DFT results

| crystal | symmetry | case | method | remark | result |
|---|---|---|---|---|---|
| orthorhombic ordered Mg0.5Zn0.5O | Pmmm | Cu(Mg) (site 1 of 2), 1 in 12 | GGA-PBEsol | - | lattice constant a 2.990 Å; lattice constant b 4.281 Å; lattice constant c 8.958 Å; mean distance from the doped site to its 6 nearest neighbours 2.127 Å; change in volume per atom 0.054 % |
| rhombohedral TiMoNH | R3m | - | PET-OMat-S (machine-learned potential) | without LO-TO splitting | highest zone-center phonon frequency 944 cm⁻¹ |
| diamond cubic Si | Fd-3m | As substituting for Si, 1 in 54 | PET-MAD-S 1.6 (machine-learned potential) | - | substitution energy 0.02 eV |
| tetragonal ordered Ba0.25Ca0.75ZrO3 | P-42m | - | GGA-PBEsol | - | hole mass (harmonic mean over directions) 0.998 m_e |